[r²SCAN+rVV10] Si(100)-(2×1), with one F on each dimer atom, etch step (*Si)2(*SiF)SiF + HF(g) → (*Si)2SiF2 + *SiHF (HF breaking the Si-Si dimer bond; biaxially strained by +2%), 1.23 nm² cell (remark: this method missed its lab check on barriers): E_a (from the adsorbed state) = 1.46 eV, E_TS (relative to separated reactants) = 1.11 eV, energy barrier for the reverse reaction = 2.89 eV, overall reaction barrier, taken as the greatest climb from any state to one after it = 1.46 eV
[ωB97M-V//r²SCAN+rVV10 with a CCSD(T) cluster correction] α-cristobalite SiO2(101) with 4.9 single silanols per nm², reaction O-Si(nPr)Cl2* + H2O → O-SiCl2(OH)* + C3H8 (co-reactant's ligand exchange; following O-H* + Si(nPr)Cl3 → O-Si(nPr)Cl2* + HCl; the grafted Si is bonded to one O of the surface), 1.63 nm² cell (remark: r2SCAN+rVV10 missed its lab check on barriers; a higher saddle may lie on the way): E_a from the adsorbed state = 2.48 eV, TS energy vs. separated reactants = 1.82 eV, E_a,rev (from adsorbed products) = 3.02 eV
[r²SCAN+rVV10] H-terminated Si(110) except at the reaction site, reaction GeH4(g) → GeH3* + H* (dissociative adsorption; GeH3 goes to the Si atom and H to the Ge atom) at two bonded surface atoms (bare Si and bare Ge), 1.25 nm² cell (remark: this method missed its lab check on barriers; a lower path may exist; one fragment hasn't reached its own site): E_a from the adsorbed state = 0.58 eV, TS energy vs. separated reactants = 0.20 eV, effective energy barrier (largest climb from any state to any later state on the path) = 0.58 eV